hybrid DFT (HSE06) predicts that an Ag_Pd center in SrPdPO5 (C2/c, monoclinic) (site fraction 1/4) (remark: doubtful: a missing or small moment may come from starting with too little spin, or none) has an average DOS within approximately ±0.4 eV of the Fermi level of 0.091 states/eV per atom. hybrid DFT (HSE06) gives V substituting for Nb in NbAu (Cmme) (1 in 16) an average DOS within approximately ±0.4 eV of the Fermi level of 0.523 states/eV per atom. WC predicts that La2Au4GaSi3 (P-4m2, tetragonal) has an average DOS within approximately ±0.4 eV of the Fermi level of 0.363 states/eV per atom. SG4 gives Zn substituting for Au (site 1 of 3) in Y4PtAu3 (Pmm2) (1 in 12) an average DOS within approximately ±0.4 eV of the Fermi level of 0.700 states/eV per atom. hybrid DFT (HSE06) gives a Ga_Si center in Sc7Si2Te2 (Imm2, orthorhombic) (site fraction 1/6) an average DOS within approximately ±0.4 eV of the Fermi level of 0.613 states/eV per atom. DFT (r2SCAN) gives Au2Al (Pnma, orthorhombic) an average DOS within approximately ±0.4 eV of the Fermi level of 0.211 states/eV per atom. hybrid DFT (HSE06) gives P substituting for Te in UAsTe (P4/nmm) (1 in 8) (remark: doubtful: the cells may be in different spin or electronic states, so their differences needn't come from the stated change) an average DOS within approximately ±0.4 eV of the Fermi level of 0.313 states/eV per atom, a spin polarization near EF of 45.20 %, a net spin magnetisation per cell of 18.47 Bohr magnetons and a largest local magnetic moment (spin contribution) of 2.543 Bohr magnetons. r²SCAN+SOC gives a K_La center (next to 1 Bi, 3 Sb and 2 Te) in La6BiSb3Te2 (P-1, triclinic) (site fraction 1/18) an average DOS within approximately ±0.4 eV of the Fermi level of 0.335 states/eV per atom. vdW-DF gives Ba substituting for Sr (3-fold site) in Sr2Ag (C2/m) (1 in 24) an average DOS within approximately ±0.4 eV of the Fermi level of 0.726 states/eV per atom. HSE06+D3(BJ) gives sudovikovite (platinum diselenide) an average DOS within approximately ±0.4 eV of the Fermi level of 0.131 states/eV per atom. DFT (PBEsol) gives Mn substituting for Pd in PdAuIn2 (P4/mmm) (1 in 8) an average DOS within approximately ±0.4 eV of the Fermi level of 0.309 states/eV per atom, a spin polarization near EF of -12.20 %, a net spin magnetisation per cell of 3.14 Bohr magnetons and a largest local magnetic moment (spin contribution) of 3.276 Bohr magnetons. DFT (r2SCAN) predicts that a Bi_As center (site 1 of 3) in La2RhCo3As4 (C222, orthorhombic) (site fraction 1/12) has an average DOS within approximately ±0.4 eV of the Fermi level of 0.586 states/eV per atom, a spin polarization near EF of -2.17 %, a net spin magnetisation per cell of 3.823 Bohr magnetons and a largest local magnetic moment (spin contribution) of 1.464 Bohr magnetons. r²SCAN+SOC predicts that a Ga_i^0 center in SrAg3Ga (I4mm, tetragonal) (supercell size: 25 atoms) has an average DOS within approximately ±0.4 eV of the Fermi level of 0.390 states/eV per atom. DFT (r2SCAN) predicts that Mg substituting for Co in Heusler NbCo2Al (Fm-3m) (12.5% Mg) has an average DOS within approximately ±0.4 eV of the Fermi level of 0.214 states/eV per atom, a spin polarization near EF of 67.18 %, a net spin magnetisation per cell of 6.994 Bohr magnetons and a largest local magnetic moment (spin contribution) of 1.366 Bohr magnetons. TM predicts that Fe6NiPtN2 (Fm-3m, cubic) has an average DOS within approximately ±0.4 eV of the Fermi level of 0.831 states/eV per atom, a spin polarization near EF of -64.89 %, a largest local magnetic moment (spin contribution) of 2.518 Bohr magnetons and a mixing energy relative to Fe3PtN and Fe3NiN in the Pm-3m structure of 4.002 meV/atom. r²SCAN+SOC gives Ca2Pd3Ga (R-3m, rhombohedral) an average DOS within approximately ±0.4 eV of the Fermi level of 0.371 states/eV per atom.